Computed values

| Formula | Symmetry | System | Method | Remark | Result | experimental value |
|---|---|---|---|---|---|---|
| BaMgSTe | R3m, No. 160 | - | optB86b-vdW | - | hole effective mass m_h* harmonically averaged over directions 0.476 m_e | - |
| SrTiO3 | R3m, No. 160 | - | HSEsol | - | calculated band gap E_g 3.53 eV | SrTiO3 (Pm-3m): band gap = 3.2 eV (bulk) |
| Li3AgCl3Br | I4mm | +1% uniaxial strain along [110] | DFT-PBE | - | a-axis lattice constant 5.201 Å; unit-cell edge length c 12.10 Å; crystallographic density D_x 3.196 g/cc; mean nearest-neighbour distance 2.522 Å; shortest Cl–neighbor distance in the first coordination shell 2.399 Å; average strain perpendicular to the loading direction -0.449 % | - |
| bcc Bi | - | - | DFT-PBE | doubtful | relative energy vs. the Pm-3m polymorph 72.42 meV/atom | - |
| PtSTe | F-43m | - | CHGNet 0.3.0 (machine-learned potential) | - | cell volume per atom 24.9 Å³/atom | - |
| ScLuGa2O6 | P-3m1, No. 164 | - | MACE-MPA-0 (machine-learned potential) | - | elastic stiffness c44 112.6 GPa; Poisson's ratio from the Hill-averaged bulk and shear moduli 0.297; polycrystalline longitudinal sound velocity 6.506 km/s; transverse sound velocity v_t of the polycrystalline aggregate 3.497 km/s; θ_D from elastic constants 511.5 K | - |
| cubic perovskite RbZnF3 | Pm-3m, No. 221 | +1.5% biaxial strain in the (111) plane, other dimensions held | GW (G0W0@PBE) | - | calculated band gap E_g 6.68 eV | - |
| HfW2Mo3N6 | P-3m1, No. 164 | +0.75% biaxial strain in the (11-20) plane | DFT-PBEsol | - | cell volume per atom 10.2 Å³/atom | - |